Computed values

amorphous GaZnO_x (Ga/Zn = 1/1), Ga atom (neighbours O at 1.81, 1.88, 1.90 and 2.25 Å; H at 1.66 Å; nearest metal Zn at 2.75 Å; 1.66 Å from the defect) at an O vacancy holding one H (charge -1; as H on metal; the missing O was bonded to 2 Ga and 1 Zn; nearest metals Zn at 1.7 Å, Ga at 1.9 Å, Zn at 2.5 Å, Zn at 3.0 Å and Ga at 3.1 Å) / LAK ΔSCF on r2SCAN geometries (remark: not checked against measurements; a learned potential made the glass; metals trap two of the electrons; includes a lasting rearrangement of the glass; without the cell's charged background, about 0.2 eV higher per unit of positive charge) / Ga 2p binding energy relative to the average for gallium in the defect-free film -0.10 eV